Computed values

When orthorhombic rubidium palladium selenide Rb2Pd3Se4 (Fddd, No. 70) is calculated with HSE, the calculated minimum direct band gap is 1.80 eV and the calculated electronic band gap Eg with SOC included is 1.61 eV. When C10H9F3N2O (P21) is calculated with r²SCAN+rVV10, the energy above the ground-state hull is 319 meV atom⁻¹, the cohesive energy Ec is 4.90 eV per atom and the mass density is 1.65 g/cm^3. We ran r²SCAN shifted to the HSE06 gap on tetragonal sodium magnesium aluminum hydride NaMgAlH6 (P4_2nm, No. 102) and found that its zero-frequency electronic refractive index is 1.83, its optical permittivity ε_opt is 3.36, its real refractive index (589 nm) is 1.88, its long-wavelength birefringence is 0.017, its birefringence (λ = 589 nm) is 0.017 and its Abbe number Vd is 23. We ran r²SCAN+U on orthorhombic rubidium aluminum chromium fluoride RbAlCrF6 (Imma, No. 74) and found that its V/N is 14.3 Å^3/atom.